DFT results

| formula | case | functional | remark | change in atomic-sphere s occupancy Δn_s (same atom, with the defect minus without) |
|---|---|---|---|---|
| a-InGaZnO4 (cooling rate 3 K/ps) | Ga atom (with a share of the trapped electrons; neighbours O at 1.86, 1.91 and 1.93 Å; nearest metal In at 2.80 Å; 1.83 Å from the defect) at an O vacancy holding one H (charge -1; as H on metal; the missing O was bonded to 1 In, 1 Ga and 1 Zn; nearest metals In at 1.7 Å, Ga at 1.8 Å, Zn at 2.1 Å, Zn at 2.8 Å and Ga at 3.1 Å) | r²SCAN | a learned potential made the glass; metals trap two of the electrons, and in HSE06 such forms are almost never as stable as charge +1 | 0.08 |